* polar orthorhombic HfO₂ [Pca2₁, No. 29], Hᵢ–Hᵢ, minimum-energy configuration at every charge state: r²SCAN (remark: not checked against measurements) P_min (q = -2, E_F at VBM), lowest principal value of the elastic dipole tensor P_ij (P > 0 for expansion) -0.5 eV, intermediate principal value of the elastic dipole tensor (positive = expansive) for charge state -2, Fermi level at the VBM 10.8 eV, P_1 in the -2 charge state for E_F = E_v (elastic dipole principal values ordered P_1 ≥ P_2 ≥ P_3, positive for dilatation of the crystal) 19.1 eV
* 4H-SiC [P6₃mc, No. 186], B_Si–V_C, minimum-energy configuration at every charge state: HSE (remark: not checked against measurements) P_min (q = +1, E_F at VBM), lowest principal value of the elastic dipole tensor P_ij (P > 0 for expansion) -14.3 eV, intermediate principal value of the elastic dipole tensor (positive = expansive) for charge state +1, Fermi level at the VBM -14.3 eV, P_1 in the +1 charge state for E_F = E_v (elastic dipole principal values ordered P_1 ≥ P_2 ≥ P_3, positive for dilatation of the crystal) -0.6 eV